L12 TiAl3 [Pm-3m], (111) surface plane, slab thickness = 6.8 Å by DFT (r2SCAN) => electron work function 4.59 eV
Ir5CoAl4, (110) film, about 8 Å thick, with Ni for the outermost Co by hybrid DFT (HSE06) (remark: doubtful) => electron work function 5.02 eV
orthorhombic SrLaCo [Cmcm], (100) surface plane, slab thickness = 7.8 Å by DFT-PBEsol => electron work function 2.62 eV
tetragonal BaMg2AgSi [I4mm], (100) surface plane, slab thickness = 6.8 Å by rev-vdW-DF2 => electron work function 3.59 eV
cubic BaMg3 [Fm-3m], (110) surface plane, slab thickness = 5.5 Å by vdW-DF-cx => electron work function 1.15 eV
PdNb2Te6, Ir replacing Nb in a sheet, site fraction 1/6 by r2SCAN+SOC (remark: doubtful) => electron work function 4.70 eV
MnIr5, (010)-oriented slab, thickness ≈ 11 Å by DFT (r2SCAN) (remark: doubtful) => electron work function 5.33 eV
Zr3TiMo2N6 [C2/m], (100) surface, 15.5 Å film by DFT (r2SCAN) => electron work function 4.00 eV